r²SCAN+rVV10 gives a neutral Ca atom on Ga's site in clean GaN(11-20) surface (1.14 nm² slab cell) a mean Ca–host bond distance with Ca in the 2nd atomic layer of 2.29 Å, a mean distance from Ca in the third atomic layer to its bonded host neighbours of 2.40 Å, a mean length of the Ca atom's bonds to the host in the fourth atomic layer of 2.39 Å and a fifth-layer mean Ca–host bond length of 2.23 Å.